With HSE, we obtain for the La_{Hf}-W_{Hf} complex in monoclinic HfO₂ (space group P2₁/c, no. 14) (charge +2, spin 1/2, about C1 symmetry, nucleus: Hf with 7 O at 2.01 to 2.56 Å, 2.56 Å from the atom with the most spin) (remark: the isotropic part lacks core polarization) a ¹⁷⁷Hf principal hyperfine coupling constant (smallest in magnitude) of -19.2 MHz, an intermediate-magnitude principal value of the ¹⁷⁷Hf hyperfine tensor of -19.8 MHz and a principal component of A(¹⁷⁷Hf) with the largest absolute value of -22.2 MHz.